DFT results

With r²SCAN+rVV10, we obtain for the reaction [C2H3O2]* + HfCp2Me2 → Me* + [C2H3O2]Hf(C5H5)2Me (HfCp2Me2 = bis(cyclopentadienyl)dimethylhafnium) at a full inhibitor layer of acetic acid (bound by AcOH + OH* → C2H3O2* + H2O; 3.4 per nm²) on a-SiO2 with a surface OH coverage of 4.1 per nm² (slab cell with a surface area of 1.45 nm²) (remark: an unconfirmed saddle; one patch of a glass that a learned potential made; the slab has a lower form) a Bader atomic charge of the Si atom taking part in the reaction, at the transition state of 3.28 e, a Bader atomic charge of the O atom taking part in the reaction, at the transition state of -1.41 e, a Bader atomic charge of the Hf atom taking part in the reaction, at the transition state of 2.17 e and a Bader atomic charge of the C atom taking part in the reaction, at the transition state of -0.72 e.